First-principles data

CCOH adsorbed on Cu(111) by rev-vdW-DF2 → nearest surface Cu distance from adsorbate C 1.96 Å, C-C bond length of the adsorbed species 1.29 Å, r(C–O) within the adsorbate 1.31 Å, r(O–H) within the adsorbate 0.98 Å